DFT results

step SiH4* + F* → SiH3* + HF* on the Si-terminated (112) facet of the tetragonal phase of WSi2 by harmonic transition-state theory on optB88-vdW//rev-vdW-DF2 (remark: the same calculation in rev-vdW-DF2 missed its lab check on barriers) => log₁₀(k1/s⁻¹), forward step, per site with θ = 1 for each adsorbed reactant, T = 200 °C -9.9, log₁₀(k1/s⁻¹), forward step, per site with θ = 1 for each adsorbed reactant, T = 300 °C -6.2, log₁₀(k1/s⁻¹), forward step, per site with θ = 1 for each adsorbed reactant, T = 400 °C -3.6, log₁₀(k_−1/s⁻¹), reverse step, per site with θ = 1 for each reacting adsorbate, T = 300 °C 2.8
Cu2O(100) with 5.6 bridging OH per nm² (a model of copper's native oxide), reaction Hf(NMe2)4 → Hf(NMe2)3* + NMe2* (Hf(NMe2)4 = tetrakis(dimethylamido)hafnium) at a full inhibitor layer of 3-hexyne (bound by hexyne + H* → C6H11*; 2.8 per nm²), less one molecule per cell,, 1.43 nm² cell by HSE06-D3(BJ)//r²SCAN+rVV10 (remark: not checked against measurements; a product has no bond to the surface, and might desorb) => energy of the adsorbed products relative to the separated reactants -0.62 eV
the reaction Al(C2H5)2* + ScCl3* → Al(C2H5)2Cl* + ScCl2* on Al/Sc-terminated Al3Sc(111) by harmonic transition-state theory on rev-vdW-DF2 (remark: this method missed its lab check on barriers; a lower path, on which other bonds change too, may exist; only an estimate, as no saddle converged) => log₁₀(k1/s⁻¹), forward step, per site with θ = 1 for each adsorbed reactant, T = 200 °C 1.2, log₁₀(k1/s⁻¹), forward step, per site with θ = 1 for each adsorbed reactant, T = 300 °C 3.1, log₁₀(k1/s⁻¹), forward step, per site with θ = 1 for each adsorbed reactant, T = 400 °C 4.4, log₁₀(k_−1/s⁻¹), reverse step, per site with θ = 1 for each reacting adsorbate, T = 300 °C 9.1
aqueous cleavage of the Si-O bond of Si(OSiH3)(OH)2-OSiH3 (a cluster model of SiO2) by water (helped by NH4⁺), 3 additional explicit H₂O, etchant at 1 mol L⁻¹, alternative pathway (associative) rather than the lowest found by LC-ωPBE-D3(BJ)/SMD//B3LYP-D4 (remark: this method missed its lab check) => Gibbs free energy barrier at 25 °C (largest rise from the reactants or any preceding minimum) 91.4 kJ/mol
aqueous cleavage of the Si-H bond of Si(AsH2)(SiH3)(OH)-H (a cluster model of silicon with arsenic) by OH⁻, with 3 extra explicit water molecules and 1 M etchant, via an associative route by r²SCAN-D4/SMD//B3LYP-D4 (remark: this method missed its lab check; the change with temperature is unreliable) => log10 of the Eyring rate constant per bond (s⁻¹) at 80 °C and 1 M etchant 4.3
gas-phase dissociative electron attachment e⁻ + BMeI2 → BMeI⁻ + I by PBE0-D3(BJ)//ωB97X-D3(BJ) (remark: not checked against measurements) => thermochemical threshold Eth(0 K) 2.66 eV
the reaction Ru(C6H6)(chd)* → Ru(cyclo[CCHCHCHCHCH])(chd)* + H* on Ru(0001) precovered with 3.8 CO per nm², 1.59 nm² cell, chd: 1,3-cyclohexadiene by harmonic transition-state theory on RPBE//rev-vdW-DF2 (remark: the reactant is unbound in this method, so this means little) => log10(kf/s⁻¹) at 200 °C 7.4, log10(kf/s⁻¹) at 300 °C 8.5, log10(kf/s⁻¹) at 400 °C 9.2
H on O's site in a stack of amorphous HfO2 between TiN(001) electrodes with 5.2 more O per nm², 2.6 Å from the electrode's outer plane at interface 1, at a site bonded to 1 Hf + 1 Ti, 8.6×10¹³ per cm² by DFT-HSE06 (remark: one site in one model; the defect moves or rebonds away from this site; not checked against measurements) => defect formation energy for electrons exchanged with the electrode Fermi level, with respect to H2 and O2 molecules 3.07 eV